Computed values

TaO2(100) [P42/mnm] on top of CuGaO2(11-20) [R-3m] | r2SCAN+rVV10 | shortest interfacial contact distance 1.82 Å | interfacial dipole shift 0.87 eV
R-3m Sb(0001) on R-3m BaTiF6(11-20) | r2SCAN+rVV10 | shortest interfacial contact distance 3.06 Å | interfacial dipole shift -0.65 eV
LaSn3(100) [Pm-3m] on top of Zr3GeO8(001) [I-42m] | r2SCAN+rVV10 | shortest interfacial contact distance 2.44 Å | interfacial dipole shift -0.85 eV
Pd(110) [Fm-3m] on top of AlP(110) [F-43m] | r2SCAN+rVV10 | shortest interfacial contact distance 2.25 Å | interfacial dipole shift -0.17 eV
TaB2(0001) [P6/mmm] on top of SrO(100) [Fm-3m] | r2SCAN+rVV10 | shortest interfacial contact distance 2.05 Å | interfacial dipole shift 4.59 eV
RuB2(100) [Pmmn] on top of KErS2(0001) [R-3m] | r2SCAN+rVV10 | shortest interfacial contact distance 3.02 Å | interfacial dipole shift 3.18 eV
PtSe2(0001) [P-3m1] on top of AlInAs2(100) [P-4m2] [zincblende (110)] | r2SCAN+rVV10 | shortest interfacial contact distance 3.21 Å | interfacial dipole shift 0.18 eV
Y2SiO5(10-1) [C2/c] on top of CuRhO2(10-14) [R-3m] | r2SCAN+rVV10 | shortest interfacial contact distance 1.67 Å
PdGe(101) [Pnma] on top of HgCdTe2(100) [P-4m2] [zincblende (110)] | r2SCAN+rVV10 | shortest interfacial contact distance 2.64 Å | interfacial dipole shift 0.19 eV
Ti3AlC2(0001) [P63/mmc] on top of LiAlSi(110) [F-43m] | r2SCAN+rVV10 | shortest interfacial contact distance 2.57 Å | interfacial dipole shift 1.11 eV
Hf3Ge(100) [P42/n] on top of Rh2O3(100) [Pbcn] | r2SCAN+rVV10 | shortest interfacial contact distance 1.95 Å | interfacial dipole shift -1.02 eV
PtGe2(010) [Pnnm] on top of MgO(100) [Fm-3m] | r2SCAN+rVV10 | shortest interfacial contact distance 2.20 Å | interfacial dipole shift 2.44 eV